Computed values

Crystal  Space group  System  Functional  Remark  Result
SnSTe  I212121  -3% uniaxial strain along [100]  SG4  -  average volume per atom 32.2 Å3/atom
TiCa4N4  P-1  -  DFT-r2SCAN  -  formation energy from the elements -1.36 eV/atom
ZnAg2GeTe4  I-4  -  vdW-DF-cx  without LO-TO splitting  highest Γ-point phonon frequency 216 cm^-1
Hg2Zn4SeTe5  P3m1  -  MACE-MPA-0 (machine-learned potential)  -  G_VRH 18.04 GPa; E_Hill 47.44 GPa; second-order elastic constant C11 67.41 GPa; second-order elastic constant C12 34.29 GPa; second-order elastic constant C13 25.01 GPa; second-order elastic constant C33 81.39 GPa
ZnLaPO  R-3m  -  MACE-MPA-0+D3(BJ) (machine-learned potential)  -  average volume per atom 18.1 Å3/atom
SnAl2ZnN4  I-4  -  PET-OMAD-S (machine-learned potential)  without LO-TO splitting  highest Γ-point phonon frequency 698 cm^-1
VZrS4  P2/m  -  PBEsol+DMFT  -  largest screened d-shell local moment in the paramagnetic phase 0.916 μB; largest instantaneous d-electron local moment 1.906 μB; mass enhancement m*/m 1.730
Sr2SeTe  R-3m  -  DFT-PBEsol  -  wavenumber of the lowest-lying optical phonon at the Brillouin zone centre (negative if imaginary) 97.75 cm^-1; relative permittivity εr (electronic contribution, averaged over directions) 5.914; mean long-wavelength refractive index 2.432; birefringence (ne − no) -0.012
potassium hexaiodotellurate(IV) (K2TeI6)  Fm-3m  -  PET-MAD-S 1.6 (machine-learned potential)  -  formation energy from the elements -1.00 eV/atom
AlLa7  Fm-3m  -  DFT-PBEsol  -  average volume per atom 31.1 Å3/atom
Ti4WIr3  I4/mmm  -  WC  -  computed VBM–CBM gap 0.00 eV
ZnCu2I4  P-42m  -  GFN1-xTB (tight binding)  -  average volume per atom 32.8 Å3/atom
Co2CaSi2  I4/mmm  (001) in-plane biaxial strain of +1.2%  BEEF-vdW  -  mean density of states in a window of roughly ±0.2 eV centred on EF 0.506 states/eV per atom; elastic strain energy 3.253 meV per atom; mean biaxial stress (tension positive) 2.772 GPa
Rb2Cs4OTe2  C2/m  -  r2SCAN+D3(BJ)-ATM  -  total (electronic + ionic) dielectric constant 9.8
Sr2SnO4  Cmce  -3% biaxial strain in the (100) plane, other dimensions held  DFT-r2SCAN  -  wavenumber of the lowest-lying optical phonon at the Brillouin zone centre (negative if imaginary) 35.57 cm^-1
CuPdSc2  P4/mmm  -  DFT-HSE06  without LO-TO splitting  highest Γ-point phonon frequency 252 cm^-1
Na6Al2AsP3  Cm  -  PET-OMAD-S+D3(BJ) (machine-learned potential)  -  formation energy from the elements -0.51 eV/atom
Hg4MgS4Se  R3m  -  DFT-HSE06  -  computed VBM–CBM gap 0.78 eV
SnLiNO  R3m  -  DFT-PBEsol  -  wavenumber of the lowest-lying optical phonon at the Brillouin zone centre (negative if imaginary) 120.9 cm^-1
AlInSc2N4  C2/m  -0.8% uniaxial deformation along [100]  DFT-r2SCAN  -  wavenumber of the lowest-lying optical phonon at the Brillouin zone centre (negative if imaginary) 158.3 cm^-1
MgCa4S5  Immm  -  DFT-HSE06  -  computed VBM–CBM gap 3.52 eV
Ga2BP3  P3m1  (0001) plane strained biaxially by -2.25%, remaining dimensions unchanged  MS2  -  computed smallest direct gap 1.519 eV
lithium aluminum iodide (LiAlI4)  I-4  -  mBJ  doubtful  hole eff. mass (directional harmonic avg.) 1.786 m_e
Ta4MnCo  I422  -  DFT-r2SCAN  -  computed VBM–CBM gap 0.00 eV